Calculated properties

Calculations on an O vacancy near the amorphous SiO$_{2}$/β-Ga$_{2}$O$_{3}$($\bar{2}$01) interface (distance to interface 2 = 5.8 Å, in a-SiO$_{2}$, Si coordination number 2) with DFT-r2SCAN (remark: one site in one model; not converged with the cell's size; the same calculation in HSE06 missed its lab check) yield an ε(+2/0) − E$_{VBM}$(β-Ga$_{2}$O$_{3}$) of 1.80 eV.
With TASK, we obtain for Sn on Ga's site near the interface of amorphous Al2O3 on β-Ga2O3(-201) (at a depth of 0.5 Å inside the β-Ga$_{2}$O$_{3}$, measured from interface 1) (remark: one site in one model; one charge is only metastable; the same calculation in HSE06 missed its lab check) an ε(+1/0) − E$_{VBM}$(β-Ga$_{2}$O$_{3}$) of 4.25 eV.